First-principles data

Mn4As6S3 (R3m), Si substituting for As (site 2 of 4), 1 in 12 | rMS-RPBEl (remark: doubtful: it includes the strain energy of another functional's geometry) | substitution energy E$_{sub}$ 0.3 eV
Mo$_2$SSe$_3$ (#156), neutral S vacancy defect ($\mathrm{Vac_{S}}$), 24-atom cell | r²SCAN+D3(BJ) | mean outward relaxation of the nearest neighbours around the defect -0.018 Å | maximum atomic displacement in the host lattice 0.052 Å
AgLaSrSeTe$_2$ (#63), neutral Se-on-Te antisite defect ($\mathrm{Se_{Te}}$), 36-atom cell | DSH | calculated max. energy gap near E$_F$ 2.001 eV | calculated HOMO-LUMO gap 2.001 eV
Sn$_2$Pb$_2$S$_3$Se (#166) | SevenNet-0 (machine-learned potential) | ΔH$_f$ -0.5 eV per atom
SnCu$_2$Au$_2$ (#127), Al substituting for Sn ($\mathrm{Al_{Sn}}$), 1 in 6 | r²SCAN+SOC | N(E) within ~0.4 eV of E$_F$ 0.270 states/eV per atom
α-niobium(IV) oxide, neutral O vacancy defect ($\mathrm{Vac_{O}}$) (site 2 of 4), 48-atom cell | DFT-r2SCAN | mean outward relaxation of the nearest neighbours around the defect -0.130 Å | maximum atomic displacement in the host lattice 0.400 Å
Co2AlSi2 (P-3m1), Pt substituting for Co, 1 in 12 | rev-vdW-DF2 | N(E) within ~0.4 eV of E$_F$ 0.290 states/eV per atom
BiSr$_2$I, (11-20) slab, about 10 Å thick (on the ordered crystal's own axes), with Sb for the outermost Bi | DFT-HSE06 | conduction band minimum below the vacuum level 2.5 eV